Calculated properties

formula & case & functional & remark & LTC at 300 K with the defect modelled solely by changes in interatomic force constants [W m⁻¹ K⁻¹] \\
\hline
4H-carborundum & Ir on the Si site, polytype 4H, site Si_h, q = +1, N$_{def}$ = 1E20 cm^-3, carrier scattering excluded, direction-averaged & r²SCAN + T-matrix and Boltzmann transport & this method missed its lab check on dopants that give free carriers; the defect's scattering is probably a little low & 312 \\